DFT results

| Compound | System | Method | Remark | Areal density of contacts from the film's Zr to the electrode's Ir [per nm²] | Shortest length of contacts from the film's Zr to the electrode's Ir [Å] | Mean length of contacts from the film's Zr to the electrode's Ir [Å] |
|---|---|---|---|---|---|---|
| (001)-oriented polar orthorhombic Hf0.5Zr0.5O2 (space group Pca2_1) between short-circuited oxygen-terminated IrO2(100) electrodes | 8 cation planes thick, ordered alloy, rutile IrO2 strained to fit the film, abrupt single-domain model, polarization counted from cubic fluorite, with 1/2 O added and 1/2 H added for each outermost cation at its top interface, polarized away from the top interface, at the interface that the polarization points away from | r2SCAN+rVV10 | not checked against measurements; the film reconstructed here | 5.0 | 3.22 | 3.47 |
| short-circuited Ir(111)/Hf0.5Zr0.5O2(111)/Ir(111) capacitor with the film in the ferroelectric Pca2_1 phase | 6 cation planes thick, ordered alloy, fcc Ir strained to fit the film, abrupt single-domain model, polarization counted from cubic fluorite, with 1/2 O added for each outermost cation at its top interface, polarized toward the top interface, at the interface that the polarization points away from | r2SCAN+rVV10 | not checked against measurements | 13.3 | 3.07 | 3.41 |